Relaxed structures from a DFT study of interstitial Ni in Ge4SeS3 (P-1)

They can include metastable forms and reference structures, such as a clean host or a free molecule. Learned potentials proposed many of the starting structures, and made any amorphous part.

A periodic cell (32 Ge, 1 Ni, 24 S and 8 Se atoms, charge -2), relaxed in DD-RSH-CAM:
65
Lattice="2.3529 -11.3034 -0.0003 -11.5463 -0.0593 -0.0006 -3.515 2.8268 -10.6645" pbc="T T T"
Ni -3.632 0.76 -10.633
Ge -8.066 -1.728 -9.465
Ge -5.531 1.15 -9.489
Ge -6.859 -7.466 -9.422
Ge -10.309 -4.68 -9.354
Ge -11.371 0.944 -9.351
Ge -1.115 -7.474 -9.344
Ge -4.496 -4.678 -9.325
Ge -13.703 -1.982 -9.331
S -9.227 -7.923 -9.056
S -6.909 -5.043 -9.059
S -10.427 -2.248 -9.052
S -8.152 0.657 -9.114
S -3.478 -7.794 -9.039
S -12.7 -5.059 -9.006
S -4.567 -2.276 -9.047
S -13.772 0.426 -9.009
S -5.118 0.629 -7.071
S -9.748 -5.076 -6.988
S -3.98 -5.049 -6.962
Se -7.527 -2.146 -6.953
S -10.942 0.576 -6.981
Se -6.378 -7.822 -6.908
Se -0.57 -7.845 -6.879
Se -1.732 -2.193 -6.831
Ge -8.552 0.938 -6.757
Ge -9.597 -7.482 -6.689
Ge -3.871 -7.45 -6.66
Ge -7.388 -4.68 -6.703
Ge -1.597 -4.724 -6.651
Ge -10.762 -1.823 -6.667
Ge -5.015 -1.763 -6.71
Ge -2.798 0.916 -6.638
Ge -10.012 -9.471 -4.032
Ge -1.918 -6.733 -3.954
Ge -4.117 -9.503 -3.933
Ge -7.718 -6.757 -3.9
Ge -5.285 -3.861 -3.901
Ge -8.796 -1.079 -3.896
Ge -3.062 -1.065 -3.885
Se -10.959 -6.348 -3.78
Ge -11.132 -3.784 -3.831
Se -6.256 -0.752 -3.813
S -1.738 -9.137 -3.737
Se -5.183 -6.409 -3.7
Se -12.088 -0.677 -3.726
S -7.649 -9.152 -3.634
S -8.731 -3.496 -3.642
S -2.927 -3.472 -3.584
S 0.98 -9.04 -1.683
S -4.458 -9.237 -1.602
S -2.286 -6.386 -1.589
S -8.147 -6.312 -1.559
S -5.822 -3.499 -1.564
S -8.943 -0.723 -1.556
S -3.492 -0.59 -1.569
S 0.038 -3.713 -1.462
Ge -1.392 -9.452 -1.364
Ge -7.287 -9.678 -1.306
Ge 0.986 -6.606 -1.274
Ge -8.222 -3.873 -1.304
Ge -5.88 -1.047 -1.286
Ge -11.409 -0.304 -1.278
Ge -4.62 -6.913 -1.234
Ge -2.303 -3.932 -1.224

A periodic cell (32 Ge, 1 Ni, 24 S and 8 Se atoms, charge +4), relaxed in DD-RSH-CAM:
65
Lattice="2.3529 -11.3034 -0.0003 -11.5463 -0.0593 -0.0006 -3.515 2.8268 -10.6645" pbc="T T T"
Ge -6.868 -7.404 -9.534
Ge -12.547 -7.506 -9.417
Ge -4.553 -4.601 -9.433
Ge -2.243 -1.769 -9.392
Ge -11.439 0.962 -9.332
Ge -5.625 0.951 -9.334
Ge -10.322 -4.637 -9.193
Ge -8.112 -1.79 -9.195
S -9.162 -7.882 -9.065
S -3.334 -7.937 -9.054
S -6.89 -5.055 -9.087
S -4.66 -2.222 -9.076
S -13.83 0.598 -9.069
S -12.63 -5.104 -9.018
S -8.043 0.551 -9.015
S -10.533 -2.194 -8.94
Se -6.256 -7.87 -7.123
S -3.96 -5.091 -7.124
S -9.72 -5.11 -6.95
S -5.112 0.576 -6.999
S -10.973 0.705 -6.957
Se -0.486 -7.828 -6.945
Se -7.536 -2.227 -6.858
Se -1.88 -2.127 -6.87
Ge -9.539 -7.517 -6.693
Ge -3.778 -7.459 -6.73
Ge -7.344 -4.77 -6.693
Ge -4.992 -1.826 -6.689
Ge -2.738 0.945 -6.705
Ge -8.578 0.95 -6.652
Ge -1.648 -4.65 -6.641
Ge -11.041 -1.607 -6.223
Ge -4.019 -9.575 -4.079
Ge -9.93 -9.458 -4.008
Ge -1.81 -6.789 -4.028
Ge -7.685 -6.727 -3.978
Ge -5.322 -3.835 -4
Ge -3.129 -1.074 -3.998
Se -5.143 -6.402 -3.949
Ge -11.147 -3.867 -3.929
Ge -8.862 -1.041 -3.936
Se -12.137 -0.7 -3.767
S -2.976 -3.472 -3.653
S -8.783 -3.445 -3.697
Se -6.321 -0.764 -3.669
S -1.696 -9.166 -3.567
S -7.586 -9.089 -3.627
Se -10.893 -6.381 -3.62
S -4.619 -9.171 -1.705
S -2.321 -6.342 -1.665
S 1.156 -9.137 -1.604
Ge -4.566 -6.863 -1.624
S -8.048 -6.203 -1.584
S -5.886 -3.555 -1.583
S -0.065 -3.48 -1.568
S -3.429 -0.669 -1.584
S -9.238 -0.639 -1.57
Ge -8.337 -3.751 -1.37
Ge -7.014 -9.538 -1.277
Ge -2.469 -3.883 -1.299
Ge -1.179 -9.594 -1.234
Ge -11.596 -1.132 -1.206
Ge -5.773 -1.09 -1.181
Ge -10.442 -6.826 -1.121
Ni -6.077 -5.662 -0.275

A periodic cell (32 Ge, 1 Ni, 24 S and 8 Se atoms, charge +4, net moment 2 μB), relaxed in DD-RSH-CAM with forces of up to 0.11 eV/Å left:
65
Lattice="2.3529 -11.3034 -0.0003 -11.5463 -0.0593 -0.0006 -3.515 2.8268 -10.6645" pbc="T T T"
Ge -6.849 -7.41 -9.495
Ge -12.545 -7.508 -9.421
Ge -4.556 -4.603 -9.411
Ge -2.25 -1.769 -9.377
Ge -11.433 0.961 -9.323
Ge -5.616 0.961 -9.323
Ge -10.334 -4.636 -9.159
Ge -8.032 -1.773 -9.17
S -3.328 -7.924 -9.058
S -6.896 -5.05 -9.076
S -4.668 -2.22 -9.074
S -13.827 0.6 -9.063
S -9.15 -7.884 -9.049
S -12.635 -5.097 -8.998
S -8.033 0.587 -9.005
S -10.504 -2.185 -8.875
Se -6.256 -7.846 -7.084
S -3.965 -5.085 -7.103
S -5.105 0.58 -6.985
Se -0.482 -7.827 -6.947
S -9.723 -5.103 -6.93
Se -1.879 -2.12 -6.855
S -10.971 0.719 -6.945
Se -7.53 -2.198 -6.805
Ge -9.541 -7.514 -6.685
Ge -3.769 -7.461 -6.726
Ge -7.345 -4.745 -6.677
Ge -4.982 -1.824 -6.678
Ge -2.734 0.947 -6.698
Ge -8.572 0.968 -6.655
Ge -1.656 -4.648 -6.625
Ge -11.011 -1.616 -6.29
Ge -4.008 -9.611 -4.101
Ge -9.933 -9.476 -4.017
Ge -1.82 -6.796 -4.042
Ge -7.696 -6.737 -4.022
Ge -5.311 -3.861 -4.029
Ge -3.119 -1.082 -4
Ge -8.854 -1.028 -3.955
Se -5.151 -6.435 -3.95
Ge -11.171 -3.859 -3.938
Se -12.131 -0.707 -3.761
S -2.974 -3.482 -3.657
S -8.809 -3.433 -3.724
S -1.705 -9.169 -3.567
S -7.595 -9.092 -3.639
Se -10.917 -6.383 -3.617
Se -6.311 -0.79 -3.648
S -4.605 -9.21 -1.741
S -2.301 -6.353 -1.694
S -8.117 -6.185 -1.653
S 1.157 -9.137 -1.613
Ge -4.531 -6.911 -1.629
S -5.927 -3.557 -1.628
S -0.064 -3.478 -1.571
S -3.422 -0.681 -1.577
S -9.246 -0.64 -1.578
Ge -8.387 -3.729 -1.411
Ge -7.007 -9.541 -1.294
Ge -2.47 -3.883 -1.301
Ge -1.171 -9.608 -1.226
Ge -11.602 -1.123 -1.206
Ge 1.087 -6.766 -1.13
Ge -5.766 -1.104 -1.144
Ni -6.115 -5.637 -0.33

A periodic cell (32 Ge, 1 Ni, 24 S and 8 Se atoms, charge +2), relaxed in DD-RSH-CAM:
65
Lattice="2.3529 -11.3034 -0.0003 -11.5463 -0.0593 -0.0006 -3.515 2.8268 -10.6645" pbc="T T T"
Ni -12.439 -2.863 -10.425
Ge -6.891 -7.415 -9.463
Ge -8.138 -1.714 -9.535
Ge -1.127 -7.401 -9.442
Ge -4.49 -4.605 -9.369
Ge -11.505 0.967 -9.368
Ge -5.762 1.066 -9.375
Ge -10.207 -4.762 -9.282
S -9.248 -7.903 -9.113
S -3.496 -7.811 -9.073
S -6.888 -5.007 -9.094
Ge -2.436 -1.639 -9.08
S -8.176 0.677 -9.077
S -12.627 -5.019 -9.015
S -10.522 -2.332 -9.038
S -4.684 -2.154 -9.019
S -13.939 0.613 -9.013
S -9.712 -5.108 -6.97
S -3.987 -5.012 -7.014
Se -7.645 -2.161 -7.002
S -10.989 0.594 -7.012
S -5.271 0.694 -6.986
Se -6.35 -7.831 -6.905
Se -0.606 -7.743 -6.939
Ge -9.615 -7.516 -6.749
Ge -3.804 -7.407 -6.691
Ge -7.356 -4.666 -6.734
Se -1.865 -2.091 -6.742
Ge -8.603 0.908 -6.684
Ge -1.648 -4.644 -6.632
Ge -10.883 -1.778 -6.631
Ge -5.17 -1.696 -6.621
Ge -2.909 1.048 -6.606
Ge -7.409 -6.987 -4.486
Ge -9.853 -9.545 -4.013
Ge -4.122 -9.492 -3.967
Ge -1.901 -6.739 -3.968
Ge -11.108 -3.852 -3.95
Ge -5.3 -3.851 -3.99
Ge -8.869 -1.089 -3.96
Ge -3.124 -1.046 -3.911
S -7.452 -9.294 -3.753
Se -10.903 -6.392 -3.786
Se -5.046 -6.386 -3.798
S -1.744 -9.132 -3.661
S -8.703 -3.521 -3.724
Se -12.139 -0.751 -3.72
Se -6.353 -0.72 -3.745
S -2.957 -3.455 -3.635
S -7.926 -6.401 -1.682
S -4.588 -9.175 -1.591
S 1.196 -9.122 -1.609
S -2.266 -6.298 -1.608
S -5.812 -3.505 -1.598
S -0.025 -3.481 -1.596
S -9.243 -0.718 -1.59
Ge -10.326 -6.834 -1.458
Ge -8.152 -3.916 -1.479
S -3.494 -0.629 -1.548
Ge -6.987 -9.566 -1.354
Ge -1.232 -9.509 -1.31
Ge -4.667 -6.758 -1.284
Ge -2.402 -3.89 -1.308
Ge -11.617 -1.135 -1.246
Ge -5.868 -1.066 -1.247

A periodic cell (32 Ge, 1 Ni, 24 S and 8 Se atoms, charge +2, net moment 2 μB), relaxed in DD-RSH-CAM with forces of up to 0.13 eV/Å left:
65
Lattice="2.3529 -11.3034 -0.0003 -11.5463 -0.0593 -0.0006 -3.515 2.8268 -10.6645" pbc="T T T"
Ni -12.398 -2.917 -10.328
Ge -6.883 -7.421 -9.46
Ge -1.148 -7.378 -9.503
Ge -8.084 -1.722 -9.501
Ge -4.501 -4.579 -9.37
Ge -11.51 0.976 -9.355
Ge -5.758 1.08 -9.377
Ge -10.126 -4.786 -9.241
S -9.243 -7.899 -9.11
S -3.503 -7.792 -9.096
S -6.895 -5.007 -9.089
Ge -2.482 -1.569 -9.079
S -8.164 0.669 -9.082
S -12.575 -4.971 -9.011
S -10.438 -2.357 -8.985
S -4.716 -2.122 -8.994
S -13.961 0.679 -8.987
Se -0.616 -7.691 -6.988
S -3.981 -4.993 -7.02
Se -7.626 -2.152 -6.974
S -10.974 0.598 -7.003
S -5.286 0.719 -6.982
Se -6.347 -7.818 -6.91
S -9.677 -5.115 -6.936
Ge -9.617 -7.525 -6.737
Ge -3.801 -7.395 -6.704
Ge -7.322 -4.668 -6.716
Se -1.874 -2.039 -6.739
Ge -8.591 0.927 -6.689
Ge -1.656 -4.592 -6.619
Ge -10.877 -1.765 -6.59
Ge -5.161 -1.672 -6.592
Ge -2.935 1.107 -6.591
Ge -7.441 -6.982 -4.406
Ge -9.852 -9.577 -4.028
Ge -4.134 -9.503 -3.98
Ge -1.917 -6.741 -3.993
Ge -5.291 -3.864 -4
Ge -8.881 -1.095 -3.954
Ge -11.117 -3.864 -3.948
Ge -3.126 -1.063 -3.915
S -7.45 -9.314 -3.758
Se -10.927 -6.411 -3.841
Se -5.046 -6.401 -3.813
S -1.76 -9.135 -3.686
S -8.717 -3.531 -3.724
Se -12.14 -0.779 -3.715
Se -6.367 -0.733 -3.747
S -2.951 -3.468 -3.635
S -7.975 -6.436 -1.777
S -4.585 -9.183 -1.602
S 1.177 -9.153 -1.645
S -2.265 -6.309 -1.619
S -5.818 -3.53 -1.615
S -0.014 -3.504 -1.583
S -9.238 -0.721 -1.586
S -3.501 -0.645 -1.552
Ge -10.413 -6.856 -1.492
Ge -8.143 -3.975 -1.505
Ge -6.984 -9.568 -1.362
Ge -1.242 -9.527 -1.331
Ge -4.661 -6.766 -1.298
Ge -2.396 -3.903 -1.305
Ge -5.875 -1.087 -1.252
Ge -11.605 -1.153 -1.245

A periodic cell (32 Ge, 24 S and 8 Se atoms), relaxed in DD-RSH-CAM:
64
Lattice="2.3529 -11.3034 -0.0003 -11.5463 -0.0593 -0.0006 -3.515 2.8268 -10.6645" pbc="T T T"
Ge -6.88 -7.424 -9.418
Ge -1.104 -7.393 -9.434
Ge -10.303 -4.644 -9.364
Ge -4.537 -4.605 -9.362
Ge -8.044 -1.78 -9.417
Ge -2.269 -1.752 -9.407
Ge -11.476 1.009 -9.357
Ge -5.711 1.042 -9.376
S -9.244 -7.876 -9.063
S -3.471 -7.843 -9.077
S -12.699 -5.035 -9.073
S -6.93 -5.005 -9.065
S -10.413 -2.227 -9.067
S -4.639 -2.191 -9.061
S -13.866 0.608 -9.067
S -8.098 0.642 -9.07
S -9.777 -5.041 -7.009
S -3.998 -5.013 -7.011
S -10.941 0.602 -7.009
S -5.174 0.64 -7.017
Se -6.37 -7.8 -6.926
Se -0.601 -7.768 -6.933
Se -7.545 -2.144 -6.922
Se -1.763 -2.121 -6.919
Ge -9.632 -7.44 -6.694
Ge -3.854 -7.41 -6.703
Ge -7.406 -4.676 -6.696
Ge -1.626 -4.654 -6.702
Ge -10.792 -1.797 -6.698
Ge -5.026 -1.755 -6.693
Ge -8.572 0.973 -6.699
Ge -2.806 1.004 -6.696
Ge -4.122 -9.52 -3.952
Ge -7.684 -6.782 -3.954
Ge -1.905 -6.768 -3.952
Ge -11.096 -3.9 -3.953
Ge -5.322 -3.868 -3.951
Ge -8.867 -1.127 -3.951
Ge -9.912 -9.543 -3.948
Ge -3.102 -1.099 -3.944
Se -10.939 -6.429 -3.72
Se -5.171 -6.396 -3.732
Se -12.131 -0.771 -3.737
Se -6.346 -0.747 -3.722
S -7.541 -9.179 -3.647
S -1.752 -9.163 -3.632
S -8.725 -3.527 -3.64
S -2.956 -3.497 -3.645
S -4.618 -9.188 -1.588
S 1.166 -9.165 -1.573
S -8.074 -6.348 -1.584
S -2.301 -6.317 -1.588
S -5.801 -3.533 -1.585
S -0.031 -3.503 -1.587
S -9.256 -0.694 -1.584
S -3.473 -0.676 -1.572
Ge -7.011 -9.579 -1.298
Ge -1.23 -9.557 -1.271
Ge -8.189 -3.931 -1.286
Ge -2.422 -3.9 -1.296
Ge -10.436 -6.803 -1.222
Ge -4.666 -6.77 -1.241
Ge -11.627 -1.142 -1.249
Ge -5.848 -1.118 -1.226

A periodic cell (32 Ge, 1 Ni, 24 S and 8 Se atoms, charge +1, net moment 1 μB), relaxed in HSE06 with forces of up to 0.11 eV/Å left:
65
Lattice="2.3529 -11.3034 -0.0003 -11.5463 -0.0593 -0.0006 -3.515 2.8268 -10.6645" pbc="T T T"
Ge -6.866 -7.429 -9.405
Ge -1.064 -7.423 -9.391
Ge -7.659 -1.751 -9.398
Ge -10.417 -4.577 -9.279
Ge -4.554 -4.604 -9.331
Ge -2.233 -1.785 -9.348
Ge -11.45 0.998 -9.331
Ge -5.624 1.063 -9.345
S -9.225 -7.869 -9.065
S -3.424 -7.845 -9.076
S -6.928 -5.027 -9.052
S -10.751 -2.183 -9.055
S -13.822 0.572 -9.05
S -7.998 0.609 -9.091
S -12.734 -5.083 -9.045
S -4.698 -2.197 -9.045
S -9.817 -5.024 -7.009
S -4.021 -5.03 -6.994
S -10.916 0.635 -6.986
S -5.142 0.63 -6.989
Se -6.338 -7.834 -6.944
Se -0.572 -7.811 -6.911
Se -7.611 -2.149 -6.911
Se -1.822 -2.131 -6.848
Ge -9.626 -7.435 -6.717
Ge -3.841 -7.432 -6.72
Ge -7.438 -4.674 -6.712
Ge -1.665 -4.658 -6.665
Ge -10.827 -1.754 -6.662
Ge -5.074 -1.765 -6.683
Ge -8.532 0.953 -6.719
Ge -2.762 0.963 -6.689
Ge -4.044 -9.578 -3.98
Ge -9.889 -9.541 -3.953
Ge -7.673 -6.782 -3.978
Ge -1.832 -6.823 -4.018
Ge -11.134 -3.89 -3.965
Ge -5.299 -3.897 -3.983
Se -5.132 -6.426 -3.855
Ge -8.861 -1.063 -3.918
Ge -3.077 -1.1 -3.94
Se -10.908 -6.419 -3.724
S -8.768 -3.477 -3.683
Se -12.105 -0.768 -3.728
Se -6.329 -0.785 -3.659
S -7.518 -9.161 -3.638
S -1.694 -9.207 -3.633
S -2.949 -3.514 -3.635
S -4.585 -9.165 -1.603
S 1.209 -9.168 -1.584
S -8.062 -6.283 -1.608
S -2.281 -6.345 -1.626
S -5.868 -3.604 -1.59
S -0.045 -3.503 -1.595
S -9.25 -0.66 -1.562
S -3.43 -0.708 -1.563
Ge -4.555 -6.836 -1.488
Ge -8.302 -3.862 -1.361
Ge -1.175 -9.586 -1.269
Ge -7.009 -9.544 -1.289
Ge -2.408 -3.911 -1.311
Ge -10.426 -6.817 -1.225
Ge -11.625 -1.128 -1.237
Ge -5.782 -1.141 -1.154
Ni -5.909 -5.467 -0.133

A periodic cell (32 Ge, 1 Ni, 24 S and 8 Se atoms), relaxed in HSE06:
65
Lattice="2.3529 -11.3034 -0.0003 -11.5463 -0.0593 -0.0006 -3.515 2.8268 -10.6645" pbc="T T T"
Ni -9.599 -2.819 -10.559
Ge -10.237 -4.852 -9.462
Ge -7.763 -1.784 -9.481
Ge -6.884 -7.424 -9.401
Ge -1.065 -7.41 -9.405
Ge -5.682 1.041 -9.368
Ge -4.524 -4.593 -9.348
Ge -13.672 -1.91 -9.338
Ge -11.329 0.836 -9.311
S -9.214 -7.852 -9.074
S -3.431 -7.851 -9.091
S -12.672 -5.068 -9.099
S -4.629 -2.205 -9.062
S -10.824 -1.887 -9.095
S -13.732 0.505 -9.095
S -8.053 0.632 -9.093
S -6.894 -5.016 -9.047
S -9.802 -4.971 -7.091
S -3.971 -5.032 -7.017
Se -7.605 -2.134 -6.977
S -5.106 0.621 -7.037
Se -6.332 -7.805 -6.936
Se -0.552 -7.814 -6.932
S -10.904 0.649 -6.936
Ge -9.599 -7.394 -6.767
Se -1.795 -2.158 -6.831
Ge -2.719 0.951 -6.757
Ge -3.827 -7.425 -6.746
Ge -1.597 -4.685 -6.729
Ge -7.449 -4.645 -6.715
Ge -10.787 -1.794 -6.724
Ge -5.052 -1.781 -6.74
Ge -8.52 0.975 -6.727
Ge -1.899 -6.777 -3.955
Ge -11.122 -3.898 -3.957
Ge -5.316 -3.853 -3.957
Ge -3.075 -1.097 -3.95
Ge -9.911 -9.548 -3.947
Ge -4.105 -9.528 -3.94
Ge -7.71 -6.771 -3.945
Ge -8.858 -1.082 -3.949
Se -5.179 -6.396 -3.756
Se -10.958 -6.425 -3.682
S -8.742 -3.494 -3.681
Se -12.109 -0.774 -3.72
Se -6.34 -0.736 -3.678
S -7.552 -9.154 -3.625
S -1.756 -9.157 -3.597
S -2.959 -3.498 -3.632
S 1.187 -9.172 -1.575
S -4.638 -9.131 -1.551
S -8.061 -6.282 -1.568
S -2.368 -6.303 -1.564
S -5.83 -3.571 -1.584
S -0.018 -3.517 -1.594
S -9.244 -0.691 -1.589
S -3.447 -0.693 -1.573
Ge -4.656 -6.785 -1.36
Ge -7.041 -9.589 -1.271
Ge -8.251 -3.859 -1.344
Ge -2.418 -3.861 -1.279
Ge -1.192 -9.584 -1.238
Ge -10.426 -6.823 -1.17
Ge -11.605 -1.158 -1.233
Ge -5.805 -1.131 -1.169
